DFT results

[HSE06 band edges on the r2SCAN+rVV10 line-up] wurtzite-type Ga₀.₆₇Sc₀.₃₃N(0001) capacitor with Ru-terminated RuAl(001) electrodes at zero bias, 8 cation planes thick, ordered alloy with zigzag chains of the rarer cation, CsCl-type RuAl strained to fit the film, single domain (remark: this method missed its lab check; an interface reacted): n-type SBH (polarization away from the interface) = 2.07 eV, n-type SBH (polarization into the interface) = 1.51 eV, EF − EV at the interface that the polarisation points away from = 2.24 eV, hole barrier Φh at the interface with positive bound polarization charge = 2.80 eV
[r2SCAN meta-GGA] monoclinic HfO₂ (#14), nearest-neighbor Sr(Hf)–Ta(Hf) pair, in its lowest form at each charge (remark: not checked against measurements): relaxation volume ΔV_rel of the -2 charge state, Fermi energy at the valence band edge = 13.0 Å³, charge-state -2 relaxation volume, Fermi level pinned to the conduction band edge = 11.3 Å³
[r2SCAN+rVV10] a free-standing (100) film of 6 cation layers cut from antipolar orthorhombic (Pbca) Hf0.5Zr0.5O2, indexed on a 10.0 × 5.2 × 5.1 Å cell, Hf and Zr in alternate planes, with 1 × (O replaced by 2 Cl) on each face per 27 Å² cell (remark: not checked against measurements; the bare film is only metastable): ΔE per O → 2 Cl exchange vs. the bare slab (HCl in, H₂O out, negative if favorable) = -1.687 eV, shift in bulk-based ionization potential from the bare-slab value (averaged over both surfaces) = 1.15 eV
[r2SCAN meta-GGA] beta-SiC, B(Si), net spin 1 μB at charge 0 and 0 μB at charge -1 (remark: such barriers missed their lab check, and real ones can be far lower): classical electron-capture energy barrier from the crossing of the configuration-coordinate curves, initial charge 0 = 0.10 eV